Computed values

crystal  system  method  remark  E_B(In 3d) − ⟨E_B(In 3d, defect-free film)⟩ [eV]
amorphous InGaZnO4 of low density (5.24 g/cm³)  In atom (neighbours O at 2.06, 2.10, 2.18, 2.50 and 2.52 Å; H at 1.79 Å; nearest metal Zn at 3.16 Å; 1.79 Å from the defect) at interstitial H (charge -1; as H on metal; nearest metals In at 1.8 Å, In at 1.9 Å, Zn at 2.6 Å, Ga at 2.8 Å and In at 3.4 Å)  r²SCAN ΔSCF  not checked against measurements; a learned potential made the glass; usually not the lowest form at this charge; includes a lasting rearrangement of the glass; without the cell's charged background, about 0.2 eV higher per unit of positive charge  0.05